Computed values

formula, space group, system, functional, remark, result
IrRh5, C2/m, "(100) surface, 6.6 Å film", RPBE, -, electronic DOS in a window of about ±0.2 eV centered on the Fermi energy 1.756 states/eV per atom
(110) PtNiSi surface, F-43m, 3.9 Å film, MACE-MPA-0 (machine-learned potential), -, surface energy 1.50 J/m²
Al2B3P5, Cm, "(010) surface, 6.8 Å film", GGA-PBEsol, -, mean NN distance 2.019 Å; z_max − z_min of the slab's atomic positions 6.160 Å; minimum nearest-neighbour distance 1.906 Å
HfSSe, P-6m2, "Te_Se, 1 in 8", r²SCAN+rVV10, "doubtful: the average over energy may be far from the value at the Fermi level itself, and can even change the other way", electronic DOS in a window of about ±0.4 eV centered on the Fermi energy 0.170 states/eV per atom